La3Sn4 in Cmcm, r2SCAN structure, axes a < b < c / LAK + Boltzmann transport with a constant relaxation time (remark: the same calculation in r2SCAN missed its lab check on Hall coefficients for a constant mean free path) / normal Hall coefficient at 295 K (low field along a, negative for n-type conduction) 11.5 ×10⁻¹⁰ m³/C / ordinary Hall coefficient for B ∥ b and ω_cτ ≪ 1 at 295 K (R_H < 0 for electrons) 16.0 ×10⁻¹⁰ m³/C / ordinary part of the weak-field Hall coefficient at 295 K for H//c (R_H < 0 if electron-like) 18.2 ×10⁻¹⁰ m³/C / ordinary Hall effect (OHE) coefficient averaged over orientations at 295 K (weak field, negative for electrons) 15.2 ×10⁻¹⁰ m³/C
L21 ScPt2In, after r2SCAN structural relaxation / PBEsol + Boltzmann transport with a constant relaxation time (remark: the same calculation in r2SCAN missed its lab check on Hall coefficients for a constant mean free path; the lattice has imaginary phonons at 295 K in one or more functionals) / ordinary Hall coefficient for ω_cτ ≪ 1 at 295 K (R_H < 0 for electrons) 0.399 ×10⁻¹⁰ m³/C
ScRh3C in Pm-3m / r²SCAN + Boltzmann transport with electron-phonon scattering (remark: this method missed its lab check on Hall coefficients for a constant mean free path; its Fermi surface is small, so slight doping could change this greatly) / ordinary Hall coefficient for ω_cτ ≪ 1 at 295 K (R_H < 0 for electrons) 225 ×10⁻¹⁰ m³/C / phonon-limited Hall mobility μ_H at 295 K 270 cm² V⁻¹ s⁻¹
Y5Si3C in P63/mcm, r2SCAN structure / PBEsol + Boltzmann transport with a constant mean free path (remark: the same calculation in r2SCAN missed its lab check; so anisotropic that a polycrystal's value can lie far from the mean) / normal Hall coefficient at 295 K (low field along a, negative for n-type conduction) 10.2 ×10⁻¹⁰ m³/C / ordinary part of the weak-field Hall coefficient at 295 K for H//c (R_H < 0 if electron-like) -14.9 ×10⁻¹⁰ m³/C / ordinary Hall effect (OHE) coefficient averaged over orientations at 295 K (weak field, negative for electrons) 1.87 ×10⁻¹⁰ m³/C
Ni3Sn in Pmmn, r2SCAN-optimized geometry with lattice parameters a < c < b / r²SCAN + Boltzmann transport with a constant mean free path (remark: this method missed its lab check; the mean Hall coefficient's sign depends on the scattering that is assumed; the bands' parts of the mean Hall coefficient nearly cancel, so unequal scattering could change even its sign) / normal Hall coefficient at 295 K (low field along a, negative for n-type conduction) -0.182 ×10⁻¹⁰ m³/C / ordinary Hall coefficient for B ∥ b and ω_cτ ≪ 1 at 295 K (R_H < 0 for electrons) -1.80 ×10⁻¹⁰ m³/C / ordinary part of the weak-field Hall coefficient at 295 K for H//c (R_H < 0 if electron-like) 0.588 ×10⁻¹⁰ m³/C / ordinary Hall effect (OHE) coefficient averaged over orientations at 295 K (weak field, negative for electrons) -0.465 ×10⁻¹⁰ m³/C
InTaS2 in P6_3/mmc, after r2SCAN structural relaxation / r²SCAN with spin–orbit coupling + Boltzmann transport with a constant mean free path (remark: the same calculation in r2SCAN missed its lab check; without dispersion, so weakly bound layers or chains may lie too far apart; so anisotropic that a polycrystal's value can lie far from the mean) / normal Hall coefficient at 295 K (low field along a, negative for n-type conduction) 3.80 ×10⁻¹⁰ m³/C / ordinary part of the weak-field Hall coefficient at 295 K for H//c (R_H < 0 if electron-like) -2.54 ×10⁻¹⁰ m³/C / ordinary Hall effect (OHE) coefficient averaged over orientations at 295 K (weak field, negative for electrons) 1.69 ×10⁻¹⁰ m³/C
Mg3Ir in P6_3cm, after r2SCAN structural relaxation / r²SCAN with spin–orbit coupling + Boltzmann transport with a constant relaxation time (remark: the same calculation in r2SCAN missed its lab check on Hall coefficients for a constant mean free path; the mean Hall coefficient's sign depends on the scattering that is assumed) / normal Hall coefficient at 295 K (low field along a, negative for n-type conduction) 0.532 ×10⁻¹⁰ m³/C / ordinary part of the weak-field Hall coefficient at 295 K for H//c (R_H < 0 if electron-like) 4.96 ×10⁻¹⁰ m³/C / ordinary Hall effect (OHE) coefficient averaged over orientations at 295 K (weak field, negative for electrons) 2.01 ×10⁻¹⁰ m³/C
YNiGe3 in Cmmm, r2SCAN-optimized geometry with lattice parameters a < c < b / PBEsol + Boltzmann transport with a constant relaxation time (remark: the same calculation in r2SCAN missed its lab check on Hall coefficients for a constant mean free path; a component's sign depends on the scattering that is assumed; so anisotropic that a polycrystal's value can lie far from the mean) / normal Hall coefficient at 295 K (low field along a, negative for n-type conduction) 1.60 ×10⁻¹⁰ m³/C / ordinary Hall coefficient for B ∥ b and ω_cτ ≪ 1 at 295 K (R_H < 0 for electrons) 2.52 ×10⁻¹⁰ m³/C / ordinary part of the weak-field Hall coefficient at 295 K for H//c (R_H < 0 if electron-like) 0.298 ×10⁻¹⁰ m³/C / ordinary Hall effect (OHE) coefficient averaged over orientations at 295 K (weak field, negative for electrons) 1.47 ×10⁻¹⁰ m³/C